Simulation summary

When an O atom (bonded to 1 In and 2 Ga at 1.84 to 2.16 Å) in a-InGaZnO4 cooled at a rate of 3 × 10¹² K/s (defect-free, quenched sample 6) is calculated with LAK on r²SCAN geometries (remark: such values missed their lab check; a learned potential made the glass), the ¹⁷O quadrupolar coupling constant C_Q is 5.56 MHz.

When a surface Ge atom (bonded to 3 Ge, and to Ta of the adsorbate; 0.3 Å above the adsorbate-free surface's top heavy atom) beside the adsorbed product of the step Ge-H* + Ta(NMe2)5 → Ge-Ta(NMe2)4* + HNMe2 on Ge(100)-(2×1), with one H on each dimer atom (coverage 0.78 per nm²) is calculated with r²SCAN ΔSCF on r²SCAN+rVV10 geometries (remark: its lab check passed, but had no case like this; a 3p hole stands in for the 3d one; the product may have lower forms), the Ge 3d5/2 binding energy (referenced to the vacuum level of the adsorbate-free surface, calibrated to one measured line) is 33.24 eV, the EB(Ge 3d5/2) − EB(substrate Ge 3d5/2) is -0.42 eV, the Ge 3d5/2 XPS shift due to initial-state effects, measured from the substrate's own peak is -0.46 eV and the Ge 3d5/2 XPS shift due to final-state effects, measured from the substrate's own peak is 0.04 eV.

We ran r²SCAN+rVV10 on the band of the C-H stretch of CH bonded to two C and two Ru (2 modes per cell) at the reacting site after the step RuCp2 → C10H9Ru* + H* (RuCp2 dissociates at a C-H bond of a ring) on clean Ru(0001) (1.0 nm² cell) (remark: such values missed their lab check in r2SCAN+rVV10; the product may have lower forms) and found that its intensity-weighted band centre (harmonic) is 3127 cm⁻¹, its Morse-estimated fundamental ν01 is 2990 cm⁻¹ and its vibrational wavenumber in the harmonic approximation with hydrogen exchanged for deuterium is 2309 cm⁻¹.

When CF4(ads) on Rh(100) is calculated with rev-vdW-DF2, the ΔZPE_ads is 0.02 eV, the net adsorbate charge (Bader partitioning of the electron density) is -0.04 e, the change in work function due to adsorption of one adsorbate per 1.16 nm² is -0.07 eV and the maximum harmonic vibrational wavenumber of the adsorbate is 1188 cm⁻¹.

We ran rev-vdW-DF2 on the reaction Si2H6* → SiH3SiH2* + H* on Si-terminated CoSi2(111) precovered with 1.3 iPr-amd per nm² (1.49 nm² cell, iPr-amd: N,N'-diisopropylacetamidinate) (remark: this method missed its lab check on clean surfaces' barriers) and found that its activation energy (Ea) relative to the adsorbed reactant state is 0.61 eV, its transition-state energy relative to the separately adsorbed products is 1.53 eV and its transition-state level on the energy profile, with the gas-phase reactant as zero is 0.28 eV.

We ran hybrid DFT (HSE06) on C-on-Si substitution near the interface of a nitrided SiO2 layer on 4H-SiC(11-20) (2.3 Å into the 4H-SiC from interface 1, at a site bonded to 3 C + 1 N) (remark: one site in one model; one charge is only metastable; this method missed its lab check) and found that its vertical -2 → -1 trap level referenced to the VBM of 4H-SiC is 2.47 eV, its structural relaxation energy after vertical charging, q = -2 to q = -1 is 0.89 eV and its ΔQ = (Σ mi ΔR_i²)^½ between charge states -1 and -2 is 1.3 amu^½ Å.

When equiatomic iron-cobalt (CoFe) (space group Pm-3m) (in shear on (110) along [001], other stresses relaxed) is calculated with DFT-PBEsol, the shear modulus G at small strain is 146 GPa.

We ran RPBE on r²SCAN geometries on a Ga_i center in titanium silicon carbide (Ti3SiC2) (space group P6_3/mmc) (remark: not checked against measurements; it pushes an atom of Si off its site) and found that its solution energy of Ga relative to bulk Ga is 1.14 eV.